Calculated properties

| Compound | System | Theory | Remark | O–Si bond length [angstrom] | Length of the O-Si bond to the adsorbed species [angstrom] |
|---|---|---|---|---|---|
| (101)-oriented α-cristobalite SiO2 with a single-silanol surface concentration of 4.9 × 10¹⁴ cm⁻² | surface O atom (bonded to Si, and to Si of the adsorbate; 0.1 Å above the adsorbate-free surface's top heavy atom) beside the adsorbed product of the step O-SiH2(NEt2)* + O3 → O-SiH(NEt2)(OOOH)* (earlier: SiH2(NEt2)2 binds at O-H and loses NEt2 as HNEt2), coverage 0.61 per nm² | r2SCAN+rVV10 | the product may have lower forms | 1.62 | 1.62 |